Simulation summary

Q: What does r²SCANh give for Hg1 O5 Si2 (space group No. 5)?
A: The net spin moment is 0.00 μB/atom.

Q: What does LDA give for Cu3 S4 Sn1 (space group No. 121)?
A: The formation energy from the elements is -0.39 eV atom⁻¹.